RPBE//rev-vdW-DF2 run on CCCHCCF₂* on Al/Cu-terminated θ-CuAl₂(101) (remark: the same calculation in rev-vdW-DF2 missed its lab check) finished: energy of formation from CH₄(g), HF(g) and H₂(g) = 10.27 eV